Simulation summary

1. lithium aluminum disulfide [R-3m]: hybrid DFT (HSE06) calculated E_gap 3.5 eV
2. Ca2NiHg [Fm-3m]: DFT (r2SCAN) density ρ 6.09 g/cm^3, energy above the convex hull of competing phases 189 meV per atom, cohesive energy (E_coh) 2.50 eV per atom, DOS(EF) 0.70 per eV per atom
3. AcThP2 [R-3m]: DFT (r2SCAN) magnetic moment 0.0 μB per atom
4. Pr3AgO6 [P-1]: DFT (r2SCAN) volume 15 A^3/atom